Q: What does HSE06-D3//r²SCAN+rVV10 give for the WF$_{6}$/monoclinic HfO$_{2}$(-111) adsorption system, bare surface (0.76 intact molecules per nm²) (remark: not checked against measurements; at best metastable, as a reacted form is lower in r2SCAN+rVV10)?
A: The binding energy to the surface (negative if bound) is -2.67 eV.

Q: What does HSE06 give for P$_{\mathrm{Si}}$–H$_{\mathrm{i}}$ in low quartz (silicon dioxide) (charge -1, spin 1/2, about C1 symmetry, nucleus: Si with 4 O at 1.59 to 1.63 Å, 2.97 Å from the atom with the most spin) (remark: this charge is never the stable one; the isotropic part lacks core polarization)?
A: The eigenvalue of A(²⁹Si) closest to zero is -11.1 MHz, the median-magnitude eigenvalue of A(²⁹Si) is -11.8 MHz and the largest-magnitude principal component of A(²⁹Si) is -16.2 MHz.

Task: estimate the r²SCAN (VASP) result for Ge on C's site at the triple Shockley stacking fault (5,3) on (0001) in SiC (P63mc) (4H polytype, Zhdanov numbers counted towards the Si face, charge 0, relative to its cubic site in the bulk) (remark: not checked against measurements).
Answer: E$_{site}$ at d = 0.9 Å from the fault center (cation-face side, cubic layer) 0.007 eV, relative defect energy ΔE at a cubic (k) site 1.6 Å from the fault mid-plane towards the anion-polar face 0.030 eV, site energy at 3.5 Å from the fault center toward the cation face (hexagonal stacking) 0.001 eV, relative defect energy ΔE at a cubic (k) site 4.1 Å from the fault mid-plane towards the anion-polar face 0.027 eV and relative energy of the site in a hexagonally stacked layer 14.2 Å from the fault centre towards the anion-terminated face 0.011 eV

Q: What does r²SCAN give for Ca$_{\mathrm{Zr}}$–H$_{\mathrm{i}}$ in monoclinic zirconium dioxide (P2$_{1}$/c) (charge -1, C1 symmetry, local vibrational mode: the 2nd highest of 2, a bend or wag of H across its bond to O)?
A: The deuterium isotopic shift Δν in the harmonic approximation (D substituted for the defect H) is -337.7 cm⁻¹ and the harmonic H/D frequency ratio with the defect's H replaced by D is 1.387.

Q: What does rev-vdW-DF2 give for the reaction AlH(N(CH3)2)* → AlH* + N(CH3)2* on Al-terminated θ-CuAl2(001) (remark: this method missed its lab check; the surface itself rearranges)?
A: The energy barrier for the surface reaction from the adsorbed initial state is 1.00 eV.

Q: What does DD-r²SCAN + one-dimensional multiphonon theory with HSE06 coupling give for interstitial Ru in α-Al2O3 (R-3c) (net spin 2 μB at charge +4 and 1 μB at charge +3) (remark: the same atoms are lower as another defect; it has rearranged away from the named sites; an unsure charge correction; the repulsion is overstated; such values missed their lab check badly, and real capture can be far faster)?
A: The hole capture cross-section σ$_{p}$ at room temperature via direct multiphonon emission, defect charge q = +3 before capture is 2.1e-23 cm².

Task: estimate the LDA result for monoclinic (P21/c) Hf0.5Zr0.5O2 with Al on 6.25% of the cation sites and compensating vacancies on 1.56% of the O sites (clamped to the polar phase's (001) plane at -1% biaxial strain, in its own lowest orientation, one quasi-random Hf15Zr15Al2O63 cell) (remark: not checked against measurements).
Answer: ε$_{r}$^S (static, mean) 18.1, static permittivity normal to the film at fixed strain, with its long axis along the film's normal and its twofold axis in the film's plane 15.7, ⟨ε$_{∞}$⟩ 5.06, lowest principal static κ at fixed strain 15.2, intermediate principal value of the clamped static dielectric tensor 19.4 and maximum principal value of the clamped static dielectric tensor (constant strain) 19.9

Task: estimate the r²SCAN+rVV10 result for a shorted capacitor of tetragonal (P4mm) BaTiO3 (001) between RuO2-ended SrRuO3(001) electrodes (25 cation planes thick, ending in BaO, cubic perovskite SrRuO3 strained to fit the film, abrupt single-domain model, planes counted from the interface that the polarization points away from) (remark: not checked against measurements).
Answer: layer-resolved out-of-plane cation–anion polar shift (cation layer 25) 0.12 Å

Q: What does rev-vdW-DF2 give for Nb(110) with one Nb atom 2.2 Å below the surface replaced by S (remark: a whole plane shifted sideways, so it may depend on the slab's size)?
A: The S z-coordinate relative to the top atoms of the clean slab (positive towards vacuum) is -2.92 Å, the distance of S from the ideal lattice position is 0.67 Å, the S–Nb NN distance is 2.39 Å, the S Bader charge is -1.24 e and the largest host-lattice atomic displacement u$_{max}$ is 1.14 Å.

Q: What does PBE0-D3(BJ)/SMD//B3LYP-D4 give for the aqueous cleavage of the B-N bond of B(OH)2-NHB(NH2)2 (a cluster model of boron nitride) by HF2⁻ (3 extra explicit H2O, [etchant] = 1 M, associative pathway) (remark: this method missed its lab check; the change with temperature is unreliable)?
A: The per-bond log10 TST rate (rate in s⁻¹) for 1 M etchant at T = 80 °C is 1.9.

Task: estimate the r²SCAN+rVV10 result for one H2 molecule in H-free amorphous silicon oxycarbide with 9 at.% C (Si$_{42}$C$_{10}$O$_{64}$ model) (at the minimum-energy site of one simulation cell, centre 2.92 Å from the closest atom of the guest-free glass, closest contact H···O = 2.63 Å) (remark: not checked against measurements; the glass is a bond-switching model).
Answer: incorporation energy relative to the isolated gas species (negative if bound) -0.12 eV and zero-point energy correction to the solution energy 0.07 eV

Q: What does ωB97M(2)//PBE0-D3(BJ) give for the gas-phase reaction BCl(OH)2 → BCl(OH) + OH (remark: not checked against measurements)?
A: The BDE at 298 K is 616.5 kJ/mol.